compound, space group, system, functional, remark, result
monoclinic C2N4O4Te3, "C2/c, no. 15", -, HSE06+D3, -, mean distance d_avg of the 2 nearest atoms from the Te site 1.958 angstrom
Pb2HgSSe2, Cmc21, -, PBEsol, -, mean atomic volume 27.1 Å3/atom
monoclinic C4Te6, "P2_1/c, no. 14", -, rVV10, -, mean atomic volume 27.5 Å3/atom
trigonal Ca3Au2Cd2Sb4, "P-3m1, no. 164", -, PBEsol, -, enthalpy of formation -0.65 eV/atom
orthorhombic Nb4WCr3N4, "Amm2, no. 38", -0.5% uniaxial strain along [100], HSE06, -, electronic DOS in a window of about ±0.4 eV centered on the Fermi energy 0.269 states/eV per atom; strain energy per atom 0.431 meV atom⁻¹; tension-positive uniaxial stress -2.504 GPa
monoclinic Te2O2SeS, "Pm, no. 6", "+2% biaxial strain in the (001) plane, other dimensions held", SevenNet-l3i5+D3(BJ) (machine-learned potential), doubtful: it relaxed to a cell whose proportions differ from the given one's by over 8%, strain energy per atom 4.541 meV atom⁻¹; mean in-plane stress (negative in compression) 1.929 GPa
orthorhombic Tl2PdF3Br, "Amm2, no. 38", -, LDA, -, theoretical E_g (direct) 1.072 eV
tetragonal FeNi2Al4, "I4/mmm, no. 139", -, PBEsol, -, total magnetic moment per atom 0.08 μB/atom
AgPd2Zn, Fm-3m, started as I4/mmm, optB88-vdW, -, electronic DOS in a window of about ±0.2 eV centered on the Fermi energy 0.218 states/eV per atom; mean Fermi speed 8.596 10⁵ m/s; total energy with respect to the Fm-3m structure 0.27 meV atom⁻¹
orthorhombic Ga2AlAsP2, "C222_1, no. 20", -, PBEsol, -, lowest optical-branch frequency at the BZ center (negative for an imaginary mode) 84.61 cm-1; average high-frequency dielectric constant 10.48; orientationally averaged refractive index in the long-wavelength limit 3.238
tetragonal Fe2Co2Al3Si, "P4mm, no. 99", -, PBEsol, -, calculated density 6.362 g/cc; mean nearest-neighbour distance 2.401 angstrom; a-axis lattice constant 2.803 angstrom; unit-cell parameter c 22.50 angstrom
rhombohedral CaMn3SiGe3O12, "R-3, no. 148", on the lattice of CaCu3SiGe3O12, r²SCAN, -, theoretical energy gap 1.54 eV
rhombohedral V3Ru3Ga2, "R3m, no. 160", -, PBEsol, "doubtful: the average over energy may be far from the value at the Fermi level itself, and can even change the other way", electronic DOS in a window of about ±0.2 eV centered on the Fermi energy 0.649 states/eV per atom
tetragonal VTa8, "I4/mmm, no. 139", on the lattice of VMo8, HSE03, -, theoretical energy gap 0.00 eV
rhombohedral SnCd4Se4Te, "R3m, no. 160", on the lattice of SnGe4Se4Te, LDA, -, electronic DOS in a window of about ±0.2 eV centered on the Fermi energy 0.150 states/eV per atom
CuAu-type NbIr, -, -1% uniaxial strain along [001], MN12-L, -, electronic DOS in a window of about ±0.2 eV centered on the Fermi energy 0.761 states/eV per atom; mean Fermi speed 6.532 10⁵ m/s
zinc-blende SiGe, -, "+2% uniaxial strain along [001], other dimensions held", r²SCAN, -, m_e* 0.27 m_0
tetragonal Y2Ni3InGe4, "P-4m2, no. 115", -, AM05, doubtful: it includes the strain energy of another functional's geometry, enthalpy of formation -0.64 eV/atom
orthorhombic MgIn2ZrN4, "Pmm2, no. 25", -, PBEsol, -, harmonic mean of the directional hole effective masses 0.755 m_0; Hill-averaged shear modulus G_H 58.74 GPa; E_VRH 155.4 GPa; VRH Poisson's ratio 0.323; longitudinal wave speed c_L in a polycrystal 6.151 km/s
trigonal Hf4Si2CP, "P-3m1, no. 164", -, r²SCAN, -, calculated density 9.985 g/cc; mean nearest-neighbour distance 2.508 angstrom; a-axis lattice constant 3.440 angstrom; mean distance d_avg of the 6 nearest atoms from the P site 2.524 angstrom
BaHfSe3, Amm2, -, WC, -, theoretical energy gap 0.21 eV
CsCl-type SrTe, Pm-3m, at 3 GPa, M06-SX, -, m_e* 0.34 m_0
Mg2Cd2S3Se, Cmm2, -, GAM, -, m_e* 0.21 m_0
orthorhombic La2Rh2PdSn3, "Amm2, no. 38", -, PET-MAD-S 1.6 (machine-learned potential), -, Hill-averaged shear modulus G_H 22.98 GPa; E_VRH 63.10 GPa; VRH Poisson's ratio 0.373; longitudinal wave speed c_L in a polycrystal 3.674 km/s; transverse wave speed c_T in a polycrystalline solid 1.654 km/s; elastic Debye temperature θ_D 194.2 K